Formula & Symmetry & Case & Functional & Remark & Result \\
\hline
cubic Cu & Fm3̄m, no. 225 & ε = +3% along [111], all other strain components zero & GGA-PBEsol & - & N(E_F) 0.305 states/eV per atom; mean magnitude of the group velocity on the Fermi surface 10.79 10⁵ m/s; applied uniaxial stress (σ > 0 for tension) 7.715 GPa \\
rhombohedral Zr₃N & R3̄c, no. 167 & -2.25% equibiaxial strain in (0001), other strain components zero & LDA (VWN) & - & N(E_F) 0.850 states/eV per atom \\
hexagonal MgSn₃ & P6₃/mmc, no. 194 & - & r2SCAN+SOC & - & N(E_F) 0.545 states/eV per atom \\
GeBiGaSe4 & I-4m2 & at 4 GPa & GGA-PBEsol & - & N(E_F) 0.322 states/eV per atom \\
rhombohedral Zr₃O & R3̄c, no. 167 & - & PW91 & - & N(E_F) 0.400 states/eV per atom \\
C54 TiSi2 & Fddd & -0.8% biaxial strain in the (010) plane & GGA-PBEsol & - & N(E_F) 0.379 states/eV per atom; average in-plane normal stress (+ tensile, − compressive) -3.923 GPa \\
WC-type NbN & P-6m2 & - & GGA-PBE & - & N(E_F) 0.110 states/eV per atom \\
RuSi2 & Fm-3m & - & RPBE & - & N(E_F) 0.909 states/eV per atom \\
tetragonal Pd₄FePt₃ & I4/mmm, no. 139 & in the Ni₄FePt₃ lattice & GGA-PBEsol & doubtful & N(E_F) 1.018 states/eV per atom; spin polarisation of the electronic states near the Fermi level -12.25 % \\
CoBN2 & P-6m2 & on the lattice of FeBN2 & LDA & doubtful: it relaxed to a cell whose proportions differ from the given one's by over 8% & N(E_F) 0.391 states/eV per atom; mean magnitude of the group velocity on the Fermi surface 5.635 10⁵ m/s \\
trigonal GeSe₂ & P3̄m1, no. 164 & - & r²SCAN & - & N(E_F) 0.180 states/eV per atom; mean magnitude of the group velocity on the Fermi surface 2.670 10⁵ m/s \\
hexagonal PtSe₂ & P6₃/mmc, no. 194 & - & vdW-DF-cx & - & N(E_F) 0.544 states/eV per atom; energy relative to the 1T phase 380.7 meV atom⁻¹ \\
tetragonal SrHfBi₂Sb₄ & P4/mmm, no. 123 & at 3 GPa & r2SCAN+rVV10 & doubtful: the k-mesh, or the interpolation on it, may be too coarse & N(E_F) 0.681 states/eV per atom \\
ZrCl & R-3m & - & r²SCAN & - & N(E_F) 0.256 states/eV per atom; mean magnitude of the group velocity on the Fermi surface 2.044 10⁵ m/s \\
orthorhombic AgBi₂ & Cmcm, no. 63 & - & r²SCAN & doubtful & N(E_F) 0.408 states/eV per atom \\
monoclinic PtCo₃GeSi₃ & Pm, no. 6 & +1.2% isotropic strain within the (001) plane & vdW-DF-cx & - & N(E_F) 0.366 states/eV per atom \\